1. Co2In4Sc3 [#174], (11-20) facet: DFT (r2SCAN) surface energy 1.34 J/m²